Simulation summary

1. BaSrHfNbO6 (P42/mmc, no. 131): PBE near-Fermi-level density of states (DOS, window half-width ≈ 0.4 eV) 0.235 states/eV per atom, energy relative to the ordered F-43m structure -1.951 meV per atom